Calculated properties

MoVTe4, sheet | DFT-PBEsol | mean NN distance: 2.664 Å | z_max − z_min of the atomic positions: 3.684 Å | cell length a: 3.476 Å | lattice constant b: 6.025 Å | mean distance d_avg of the 3 nearest atoms from the Te site: 2.691 Å
Ti3V2CN4 in R3m, +1.8% shear, axes [0001] and [1-100] | DFT-PBEsol | mean NN distance: 2.054 Å | minimum first-shell coordination distance d_min of Ti: 2.055 Å | longest Ti–X distance (X = first-shell neighbor): 2.125 Å
GaS (gallium(II) sulfide) in P63mc, +3.38% shear, axes [1-100] and [11-20] | PBE+D3(BJ) | mean NN distance: 2.331 Å | minimum first-shell coordination distance d_min of S: 2.331 Å | longest S–X distance (X = first-shell neighbor): 2.352 Å
TaS2, sheet | DFT-PBEsol | mean NN distance: 2.459 Å | z_max − z_min of the atomic positions: 3.115 Å | cell length a: 3.297 Å | mean distance d_avg of the 6 nearest atoms from the Ta site: 2.459 Å